DFT (r2SCAN) run on Ru (ruthenium) [P6_3/mmc], free-standing (0001) nanofilm (thickness 2.99 nm), thickness: 14 atomic layers, top-side adsorbate: ordered F at 7.9 atoms/nm², temperature: 300 K, transport direction: [11-20], partitioning: atomic-sphere projection finished: share of the ballistic conductance carried by surface states (over 75% of their weight within 5 Å of the surface) = 3 %